First-principles data

compound  symmetry  case  theory  remark  result
amorphous InGaZnO4 (cooled at 270 K/ps)  -  Ga atom (with a share of the trapped electrons; neighbours O at 1.86, 1.87 and 1.95 Å; nearest metal Zn at 2.64 Å; 1.52 Å from the defect) at an O vacancy (charge 0; the missing O was bonded to 1 In, 2 Ga and 1 Zn; nearest metals Ga at 1.5 Å, Zn at 1.7 Å, Ga at 2.4 Å, In at 2.5 Å and In at 3.5 Å)  r²SCAN  such values missed their lab check; a learned potential made the glass  quadrupole coupling C_Q of ⁷¹Ga 16.8 MHz; field-gradient asymmetry η 0.23
4H-SiC  -  Li incorporated on the C sublattice, site 2a, first coordination shell 4 × Si, average site–Si distance 1.89 Å  r2SCAN with HSE06 band edges  the host's gap may be too narrow  transition level above valence band (+2/+1) 1.61 eV; transition level below conduction band (+2/+1) 1.53 eV
single interstitial Ru atom in a-TiN  -  inserted into the largest voids, then relaxed, average over sites  PBEsol on r2SCAN geometries  not checked against measurements; a learned potential made the glass; the glass settled further at some sites  solution energy (against bulk Ru) 0.75 eV
the gas-phase reaction Ti(OiPr)4 + SiH4 → TiH(OiPr)3 + SiH3(OiPr)  -  -  transition-state theory on PBE0-D3(BJ)  not checked against measurements; the saddle lies below the separated products; a lower saddle may have been missed  log10 of the rate per molecule in s⁻¹ under 100 Pa of the co-reactant (200 °C) -3.9; log10 of the rate per molecule in s⁻¹ under 100 Pa of the co-reactant (300 °C) -2.9; log10 of the rate per molecule in s⁻¹ under 100 Pa of the co-reactant (400 °C) -2.2
an α-In2Se3-type monolayer of Ga2S3  -  at -1% biaxial strain, uniform polarization reversal at fixed lattice  HSE06 on r2SCAN+rVV10 geometries  not checked against measurements; not at this method's own saddle  switching barrier 92.83 meV per 5-atom cell
MoO₂I₂(ads) on Mo₅Si₃(110) with Si termination  -  -  r2SCAN+rVV10//rev-vdW-DF2  the same calculation in rev-vdW-DF2 missed its lab check  adsorption energy (negative if bound) -3.74 eV; formation energy (against Mo(s), HI(g), H2O(g) and H2(g)) -4.15 eV
wurtzite AlN with B on 16.7% of the cation sites  -  (0001) film at -2% biaxial strain, one quasi-random Al40B8N48 cell, lowest unconstrained path found for polarization reversal in 48 formula units  r2SCAN+rVV10  not checked against measurements  switching barrier 86.5 meV per formula unit
V_O near the a-HfO₂/a-InGaZnO₄ interface  -  2.6 Å into the amorphous InGaZnO4 from interface 2, total charge +1, reaction: H in the O vacancy → the vacancy + H on a nearby anion  HSE  one path at one site in one model; not checked against measurements  forward barrier 1.65 eV; reverse barrier 1.54 eV; reaction energy (final less initial state) 0.11 eV
reaction Ti(HN(CH3)2)(NH2)(Cp)* → Ti(NH2)(Cp)* + HN(CH3)2* on N/Ti-terminated TiN(100)  -  -  optB88-vdW//rev-vdW-DF2  the same calculation in rev-vdW-DF2 missed its lab check  activation barrier from the adsorbed reactant 0.23 eV
2H-MoS2  P63/mmc  As on Mo's site  G₀W₀@r2SCAN + r2SCAN+rVV10 relaxation energies  a charge may not be stable; not converged with the cell's size; not checked against measurements  transition level above valence band (-1/-2) 1.38 eV
gaseous PdMe⁺  -  singlet, cation of: methylpalladium  ωB97X-D3(BJ)  -  Hirshfeld charge on the Pd atom 0.84 e; Hirshfeld charge on the methyl ligand 0.16 e
zinc-blende GaP  F-43m  interstitial Si  r2SCAN with HSE06 band edges  a lower state may be missing; a further charge may be stable  highest stable charge 2 e
one Zn atom on substrate-free graphene with a V6 hole (one C6 ring removed) and one F attached to each of its 6 rim atoms  -  at its adsorption site  r2SCAN+rVV10  this method missed its lab check  distance from the sheet's mid-plane 3.73 Å
gaseous PtF4  -  name: platinum tetrafluoride  r2SCAN-D4//ωB97X-D3(BJ)  the singlet is spin-contaminated, so the true gap is probably about twice this  electronic energy of the singlet relative to the triplet 0.17 eV
gadolinium-doped ZrO₂, antipolar orthorhombic phase (Pbca), 6.25% of cation sites doped, 1.56% of oxygen sites vacant as compensation  -  film constrained in plane to the (001) net of the polar phase, biaxially strained by -3%, own lowest-energy orientation, alloy modeled by one Zr₃₀Gd₂O₆₃ SQS  HSE06 on r2SCAN+rVV10 geometries  not checked against measurements; 4f levels left out  highest filled level relative to the polar Pca21 film's (aligned at the anions) -0.21 eV; lowest empty level relative to the polar Pca21 film's (aligned at the anions) -0.44 eV
dissociative (e,2e) reaction of gas-phase MoClI leading to neutral MoCl and the I⁺ ion  -  -  r2SCAN-D4//ωB97X-D3(BJ)  not checked against measurements; includes a large, rough spin-orbit shift  thermochemical threshold energy at 0 K 13.06 eV